BiNiO4 [I4_1md, tetragonal]; HSE06 (on a learned potential's structures, which DFT didn't relax again where its forces were small, with any size correction from that potential's own relaxations, and in HSE06's lattice) (remark: here with no correction for the supercell's size); activation energy for oxygen migration in all three dimensions by the vacancy mechanism, calculated with HSE06 0.56 eV
strontium copper tellurate [I4/m, tetragonal]; a search for hops corrected in HSE06 (with a learned potential, which alone relaxed some or all structures); activation energy for oxygen migration in all three dimensions by the vacancy mechanism, calculated with HSE06 1.53 eV
Ruddlesden–Popper Ba3O7Zr2; a search for hops corrected in HSE06 (with a learned potential, which alone relaxed some or all structures) (remark: here with no correction for the supercell's size); activation energy for oxygen migration in all three dimensions by the vacancy mechanism, calculated with HSE06 1.81 eV
Hf3Lu4O12 [P-1, triclinic]; a search for hops corrected in HSE06 (with a learned potential, which alone relaxed some or all structures) (remark: here with no correction for the supercell's size); activation energy for oxygen migration in all three dimensions by the vacancy mechanism, calculated with HSE06 1.19 eV
Cu3O12Sn4Sr [Im-3, cubic], ion: O, by: vacancy, directions: 3; a search for hops corrected in HSE06 (with a learned potential, which alone relaxed some or all structures) (remark: here with no correction for the supercell's size); activation energy for oxygen migration in all three dimensions by the vacancy mechanism, calculated with HSE06 0.93 eV
Ba3Lu2O6 [I4/mmm, tetragonal]; a search for hops corrected in HSE06 (with a learned potential, which alone relaxed some or all structures) (remark: here with no correction for the supercell's size); activation energy for oxygen migration in all three dimensions by the vacancy mechanism, calculated with HSE06 2.58 eV
MnO4Ta [I4_1md, tetragonal], ion: O, by: vacancy, directions: 3; HSE06 (on a learned potential's structures, which DFT didn't relax again where its forces were small, with any size correction from that potential's own relaxations, and in HSE06's lattice) (remark: here with no correction for the supercell's size); activation energy for oxygen migration in all three dimensions by the vacancy mechanism, calculated with HSE06 1.03 eV